DFT results

* Ba<sub>6</sub>BiSb<sub>2</sub>At<sub>3</sub> in C2/m: r2SCAN+rVV10 electrons per atom (filled shells, Ba 5p) 6.0, band centre from the valence band top (filled shells, Ba 5p) -13.40 eV, electrons per atom (filled shells, Bi 6s) 1.8, band centre from the valence band top (filled shells, Bi 6s) -8.96 eV, electrons per atom (filled shells, Bi 6p) 5.0, band centre from the valence band top (filled shells, Bi 6p) -0.43 eV
* ScMgHf2 in P4mm: r2SCAN energy of formation 0.03 eV/atom
* YMnAl in Pnma: r2SCAN volume 21.4 Å³/atom
* RbNa<sub>2</sub>AlH<sub>6</sub> in R3: r2SCAN energy above hull 63 meV/atom, cohesive energy 2.29 eV/atom, density 1.94 g/cm³
* Ta<sub>2</sub>PtC in R-3m: r2SCAN absorption of a small sphere in water (400 to 700 nm) 14 μm²/μm³, absorption of a small sphere in water (700 to 1350 nm) 4.8 μm²/μm³
* (NH<sub>3</sub>)<sub>2</sub>·H<sub>2</sub>O in P2<sub>1</sub>/c: r2SCAN+rVV10 energy above hull 0.0 meV/atom, cohesive energy 3.39 eV/atom, density 1.05 g/cm³
* TiTaMn in I4mm: r2SCAN elastic constant (C11) 370 GPa, elastic constant (C12) 92.0 GPa, elastic constant (C13) 117 GPa, elastic constant (C33) 310 GPa, elastic constant (C44) 75.1 GPa, elastic constant (C66) 43.4 GPa
* Nd<sub>3</sub>MnGaS<sub>7</sub> in P6<sub>3</sub>: r2SCAN field gradient Vzz (Mn) -0.35 ×10²¹ V/m², field gradient's asymmetry (Mn) 0.00, quadrupole coupling size (Mn) 2.80 MHz, highest NQR line (Mn) 0.841 MHz, field gradient Vzz (Ga) -0.69 ×10²¹ V/m², field gradient's asymmetry (Ga) 0.00
* ScRh<sub>4</sub>ZnIn<sub>2</sub> in P4/mmm: r2SCAN field gradient Vzz (Zn) 0.18 ×10²¹ V/m², field gradient's asymmetry (Zn) 0.00, quadrupole coupling size (Zn) 0.532 MHz, highest NQR line (Zn) 0.160 MHz
* YMg<sub>4</sub>Pd<sub>2</sub> in P4<sub>2</sub>/mnm: r2SCAN energy of formation -0.49 eV/atom
* RbCdPuTe3 in Cmcm: r2SCAN+rVV10 other spins edge below the valence band top 0.65 eV, other spins edge above the conduction band bottom 1.20 eV
* Sr3RuN3 in P63/m: r2SCAN electrons outside the atoms per formula unit 0.24
* GdY3(PO4)4 in Cm: r2SCAN other spins edge below the valence band top 0.00 eV, other spins edge above the conduction band bottom 1.30 eV
* Sc2Ni2Ga in Cmmm: r2SCAN reflectance (450 nm) 49 %, reflectance (550 nm) 53 %, reflectance (633 nm) 57 %, reflectance (650 nm) 58 %
* Pt<sub>2</sub>Ga in P6<sub>3</sub>/mmc: r2SCAN absorption of a small sphere in water (400 to 700 nm) 18 μm²/μm³, absorption of a small sphere in water (700 to 1350 nm) 4.4 μm²/μm³
* ZrNi<sub>5</sub> in P6/mmm: r2SCAN mean Bader charge (Zr) 1.77 e, mean Bader charge (Ni) -0.35 e
* AgIn8Bi2 in C2/m: r2SCAN energy of formation 0.03 eV/atom
* C<sub>6</sub>H<sub>6</sub>N<sub>2</sub>O<sub>3</sub> in P-1: r2SCAN+rVV10 elastic constant (C45) -1.0 GPa, elastic constant (C46) 0.5 GPa, elastic constant (C56) 1.0 GPa
* Ta2Te in C2/m: r2SCAN mean Bader basin volume (Ta) 17.4 Å³, mean Bader basin volume (Te) 26.9 Å³
* C<sub>22</sub>H<sub>16</sub>N<sub>2</sub>O in P1: r2SCAN+rVV10 mean Bader basin volume (C) 10.5 Å³, mean Bader basin volume (H) 6.6 Å³, mean Bader basin volume (O) 19.5 Å³, mean Bader basin volume (N) 10.0 Å³
* Sc<sub>3</sub>MnAl<sub>3</sub>Si<sub>2</sub> in P-62m: r2SCAN nearest neighbours (Al–Si) 2.57 Å, nearest neighbours (Mn–Al) 2.57 Å, nearest neighbours (Sc–Mn) 2.78 Å
* Pb2MgTeO6 in R-3: r2SCAN shifted to the HSE06 gap + spin-orbit coupling onset of direct absorption at 1 per μm 4.09 eV, calculated onset above band gap 0.08 eV, onset of direct absorption at 10 per μm 4.37 eV, direct absorption at 589 nm 0.00 per μm, efficiency of an ideal solar cell 0.5 μm thick by direct absorption 0.0 %
* LiPb<sub>2</sub>BiSe<sub>4</sub> in P2/m: r2SCAN+rVV10 volume 26.4 Å³/atom
* ZrTi<sub>2</sub>In<sub>4</sub> in I4/mmm: r2SCAN quadrupole coupling size (Ti) 18.0 MHz, highest NQR line (Ti) 3.86 MHz, field gradient Vzz (In) -10.5 ×10²¹ V/m², field gradient's asymmetry (In) 0.38, quadrupole coupling size (In) 195 MHz, highest NQR line (In) 32.1 MHz
* Sn4AsTeSe2 in P2/m: r2SCAN+rVV10 shear modulus 27.1 GPa, Young's modulus 70.1 GPa, Poisson ratio 0.30, density 6.44 g/cm³, hydrostatic bulk modulus 57.4 GPa, universal anisotropy index 1.9
* C-type vanadium(III) metaphosphate: r2SCAN+U electrons per atom (filled shells, V 3d) 3.0, band centre from the valence band top (filled shells, V 3d) -2.26 eV, electrons per atom (filled shells, P 3p) 1.0, band centre from the valence band top (filled shells, P 3p) -7.16 eV, electrons per atom (filled shells, O 2p) 4.8, band centre from the valence band top (filled shells, O 2p) -4.71 eV
* Hf<sub>2</sub>InN in R-3m: r2SCAN mean interband ε2 from 800 to 2500 nm 26
* Y<sub>3</sub>BiSe<sub>6</sub> in P2<sub>1</sub>/m: r2SCAN+rVV10 shifted to the HSE06 gap refractive index at long wavelengths 2.96, electronic permittivity 8.77, refractive index at 589 nm 3.41, birefringence at long wavelengths 0.076, birefringence at 589 nm 0.115, onset of direct absorption at 1 per μm 2.32 eV
* Sc<sub>6</sub>WBi<sub>2</sub> in P-62m: r2SCAN wavelength (dip in reflectance) 520 nm, reflectance (dip in reflectance) 42 %
* HfTiNbPt in P4mm: r2SCAN states at the Fermi level 0.77 per eV per atom
* Ag<sub>3</sub>Cr(PO<sub>4</sub>)<sub>2</sub> in C2/m: r2SCAN+U volume 11.9 Å³/atom
* NaLiTlCl<sub>3</sub> in P2<sub>1</sub>/m: r2SCAN+rVV10 shifted to the HSE06 gap refractive index at 589 nm (at 35° from c) 1.78, refractive index at 589 nm (along b) 1.82, refractive index at 589 nm (at 20° from a) 1.84